DFT results

| formula | system | theory | remark | relative energy of the final state (zero: separated neutral dangling bond and HCl gas molecule) [eV] |
|---|---|---|---|---|
| a Si dangling bond (backed by two O and one Ge) near the interface of SiO2 on Ge(001) | 1.1 Å into the amorphous SiO2 from interface 2, total charge 0, reaction: Si• + HCl → Si-Cl + H | RPBE | one path at one site in one model; the products have a lower arrangement; not checked against measurements | 1.43 |